First-principles data

Sn4AgPd2 [R-3m], Ga replacing Sn (10-fold site), 1 in 16
functional: DFT-r2SCAN
density of electronic states g(E) within roughly 0.4 eV on either side of the Fermi level: 0.368 states/eV per atom

Al6Fe [Cmcm], Sn replacing Fe, 25% Sn
functional: DFT-PBEsol
density of electronic states g(E) within roughly 0.4 eV on either side of the Fermi level: 0.439 states/eV per atom

IrCr3 [Pm-3n]
functional: TM
density of electronic states g(E) within roughly 0.4 eV on either side of the Fermi level: 1.380 states/eV per atom

Pd2Si [P31m], As replacing Pd (4-fold site), 1 in 18
functional: rev-vdW-DF2
density of electronic states g(E) within roughly 0.4 eV on either side of the Fermi level: 0.233 states/eV per atom

La5Ge2Te [Fmmm], Bi replacing Ge (site 2 of 2), 1 in 8
functional: DFT-PBEsol
density of electronic states g(E) within roughly 0.4 eV on either side of the Fermi level: 1.164 states/eV per atom

delta-Pd2Al3 [P-3m1], Co substituting for Pd, 1 in 18
functional: rVV10
remark: doubtful: the average over energy may be far from the value at the Fermi level itself, and can even change the other way
density of electronic states g(E) within roughly 0.4 eV on either side of the Fermi level: 0.250 states/eV per atom

Sc3Y3C2 [C2]
functional: DFT-HSE06
density of electronic states g(E) within roughly 0.4 eV on either side of the Fermi level: 0.758 states/eV per atom
VRH shear modulus G: 41.12 GPa
VRH Young's modulus: 101.5 GPa
max. Γ phonon freq. (computed cell): 462.0 cm⁻¹
formation energy referenced to the Immm phases of Y3C and Sc3C: 35.35 meV per atom
Poisson's ratio from the Hill-averaged bulk and shear moduli: 0.235

AlAu4Pd [Amm2], Pt replacing Pd, 1 in 6
functional: DFT-PBEsol
density of electronic states g(E) within roughly 0.4 eV on either side of the Fermi level: 0.332 states/eV per atom

CuAgCo2 [I4/mmm], Ni replacing Cu, 1 in 9
functional: DFT-PBEsol
density of electronic states g(E) within roughly 0.4 eV on either side of the Fermi level: 1.148 states/eV per atom
spin polarization near the Fermi level: -73.13 %
total spin moment per cell: 31.19 μ_B
maximum local spin moment: 1.742 μ_B

SnAl5Sr3Ba2 [P-6m2], Ga replacing Al (3-fold site), 1 in 20
functional: DFT-PBEsol
remark: doubtful
density of electronic states g(E) within roughly 0.4 eV on either side of the Fermi level: 0.416 states/eV per atom

V15Mn [Cmmm], Fe substituting for V (site 1 of 7), 1 in 30
functional: DFT-r2SCAN
density of electronic states g(E) within roughly 0.4 eV on either side of the Fermi level: 1.330 states/eV per atom

TiSn3S4Te4 [C2/m]
functional: SG4
density of electronic states g(E) within roughly 0.4 eV on either side of the Fermi level: 0.404 states/eV per atom

Ti5Si3O [P6_3/mcm]
functional: r²SCAN+D3(BJ)-ATM
density of electronic states g(E) within roughly 0.4 eV on either side of the Fermi level: 0.495 states/eV per atom

Ga3Pd2Sr [P6/mmm]
functional: DFT-PBEsol
density of electronic states g(E) within roughly 0.4 eV on either side of the Fermi level: 0.486 states/eV per atom

AlCuTi4 [P4/mmm], neutral Ti-on-Cu antisite defect, 24-atom cell
functional: DFT (LDA)
density of electronic states g(E) within roughly 0.4 eV on either side of the Fermi level: 1.094 states/eV per atom

WMo2Ru3 [P-6m2]
functional: vdW-DF2
density of electronic states g(E) within roughly 0.4 eV on either side of the Fermi level: 0.928 states/eV per atom

In4N3As [Cm], Al replacing In (next to 4 N), 1 in 16
functional: DFT-r2SCAN
density of electronic states g(E) within roughly 0.4 eV on either side of the Fermi level: 0.080 states/eV per atom

NiFeZrSi2 [I-4m2]
functional: DFT-r2SCAN
density of electronic states g(E) within roughly 0.4 eV on either side of the Fermi level: 0.533 states/eV per atom

AlNi3La2Ge4 [C222], Si replacing Ge (site 1 of 3), 1 in 12
functional: DFT (LDA)
density of electronic states g(E) within roughly 0.4 eV on either side of the Fermi level: 0.426 states/eV per atom

omega-WB2, Au replacing W, 6.25% Au
functional: DFT-PBEsol
density of electronic states g(E) within roughly 0.4 eV on either side of the Fermi level: 0.269 states/eV per atom

Pd4La2Ge3Si [P-4m2], In replacing Pd (site 1 of 3), 1 in 16
functional: DFT-HSE06
density of electronic states g(E) within roughly 0.4 eV on either side of the Fermi level: 0.358 states/eV per atom

Zr3Sc2CaN6 [P-1], Ti replacing Zr (site 2 of 2), 1 in 9
functional: DFT-r2SCAN
density of electronic states g(E) within roughly 0.4 eV on either side of the Fermi level: 0.213 states/eV per atom

SnAg5Mg6 [C2/m], neutral vacant Ag site (site 3 of 3), 24-atom cell
functional: HSEsol
density of electronic states g(E) within roughly 0.4 eV on either side of the Fermi level: 0.256 states/eV per atom

Y4AsSe3 [I4/mmm]
functional: DFT-HSE06
density of electronic states g(E) within roughly 0.4 eV on either side of the Fermi level: 0.345 states/eV per atom